Computed values

compound; symmetry; case; method; result
ordered Cd0.5Mg0.5Te; P3m1; -; DFT-LDA; lowest optical phonon at the zone centre (negative if imaginary) 30.56 cm⁻¹
ordered AlP0.25As0.75; Pmm2; -; GGA-PBEsol; lowest optical phonon at the zone centre (negative if imaginary) 84.14 cm⁻¹
2H-CuInO2; P63/mmc; -0.8% biaxial strain in the (11-20) plane; PET-MAD-S 1.6+D3(BJ) (machine-learned potential); lowest optical phonon at the zone centre (negative if imaginary) 30.08 cm⁻¹
AlN; -; (0001) biaxial strain, ε = -2.4%; PBEsol+D3(BJ); lowest optical phonon at the zone centre (negative if imaginary) 222.4 cm⁻¹
Ba2ZrTiO6; Fm-3m; -1% biaxial strain in the (001) plane; PET-OMat-S (machine-learned potential); lowest optical phonon at the zone centre (negative if imaginary) -64.91 cm⁻¹
Mn2PtNi5; P4/mmm; -; PET-OMat-S (machine-learned potential); lowest optical phonon at the zone centre (negative if imaginary) 120.0 cm⁻¹
ordered AlSe0.75S0.25; P3m1; -; DFT-LDA; lowest optical phonon at the zone centre (negative if imaginary) 20.80 cm⁻¹
TiMoN2; P3m1; -; SevenNet-l3i5 (machine-learned potential); lowest optical phonon at the zone centre (negative if imaginary) 82.02 cm⁻¹
LiAu2SbI6; P4/m; -; GGA-PBE; lowest optical phonon at the zone centre (negative if imaginary) -82.24 cm⁻¹
ZrCu2Ag; Fm-3m; -; GGA-PBEsol; lowest optical phonon at the zone centre (negative if imaginary) 138.0 cm⁻¹
Nb2C; P-3m1; -; MACE-MPA-0 (machine-learned potential); lowest optical phonon at the zone centre (negative if imaginary) 153.0 cm⁻¹
SnPbSi; Cm; -; GGA-PBE; lowest optical phonon at the zone centre (negative if imaginary) 34.34 cm⁻¹
wurtzite ZnO; P63mc; +5.4% shear strain between [0001] and [11-20]; GGA-PBE; lowest optical phonon at the zone centre (negative if imaginary) 90.38 cm⁻¹
V4MoN5; R-3m; -; MACE-MPA-0 (machine-learned potential); lowest optical phonon at the zone centre (negative if imaginary) -90.90 cm⁻¹
ordered Mg0.5Zn0.5O; R-3m; -; r²SCAN; "lowest optical phonon at the zone centre (negative if imaginary) 112.9 cm⁻¹; mean electronic relative permittivity 3.760; long-wavelength refractive index (mean over directions) 1.939; birefringence (extraordinary less ordinary index) -0.030"
TiWAl2; Cmmm; -; GGA-PBEsol; lowest optical phonon at the zone centre (negative if imaginary) 104.4 cm⁻¹
Hf2S; P63/mmc; 12 GPa; GGA-PBE; lowest optical phonon at the zone centre (negative if imaginary) 79.25 cm⁻¹
ordered SnS0.5Se0.5; P4/mmm; uniaxial strain ∥ [100]: +0.8%; WC; lowest optical phonon at the zone centre (negative if imaginary) -57.60 cm⁻¹
BiInAsSb; R3m; -; MACE-MPA-0 (machine-learned potential); lowest optical phonon at the zone centre (negative if imaginary) 50.60 cm⁻¹
ordered Hf0.5Zr0.25Ti0.25O2; C222; -; r²SCAN; lowest optical phonon at the zone centre (negative if imaginary) 99.01 cm⁻¹
Fe3Co2Ni7; P-4m2; -; SevenNet-0 (machine-learned potential); lowest optical phonon at the zone centre (negative if imaginary) 84.08 cm⁻¹
ordered Ca0.5Sr0.5HfO3; P4/mmm; 3 GPa; PET-OMat-S (machine-learned potential); lowest optical phonon at the zone centre (negative if imaginary) -128.6 cm⁻¹
Pb2SnTiO6; I4mm; -; GGA-PBE; lowest optical phonon at the zone centre (negative if imaginary) 31.05 cm⁻¹
TaSTe; F-43m; -; r²SCAN; lowest optical phonon at the zone centre (negative if imaginary) 70.09 cm⁻¹
YInGa2O6; P-3m1; -; SevenNet-l3i5+D3(BJ) (machine-learned potential); lowest optical phonon at the zone centre (negative if imaginary) 88.99 cm⁻¹
Ga2NP; P3m1; uniaxial strain ∥ [0001]: +1.2%; GGA-PBEsol; lowest optical phonon at the zone centre (negative if imaginary) 91.38 cm⁻¹
brookite TiO2; Pbca; -1.5% biaxial strain in the (100) plane; GGA-PBE; lowest optical phonon at the zone centre (negative if imaginary) 116.2 cm⁻¹
SrMgF4; P4/nmm; -; GGA-PBEsol; "lowest optical phonon at the zone centre (negative if imaginary) -114.4 cm⁻¹; mean electronic relative permittivity 2.280; long-wavelength refractive index (mean over directions) 1.510; birefringence (extraordinary less ordinary index) 0.017"
TaTiN2; Imm2; -; GGA-PBE; lowest optical phonon at the zone centre (negative if imaginary) 139.6 cm⁻¹
ordered Ge0.75Si0.25; P2/m; -; GGA-PBE; lowest optical phonon at the zone centre (negative if imaginary) 59.59 cm⁻¹
LaPb2TaO6; Pmm2; -; GGA-PBEsol; lowest optical phonon at the zone centre (negative if imaginary) -108.8 cm⁻¹
beta-BaCu2S2; -; uniaxial strain ∥ [100]: +2%; PET-MAD-S 1.6 (machine-learned potential); lowest optical phonon at the zone centre (negative if imaginary) 67.47 cm⁻¹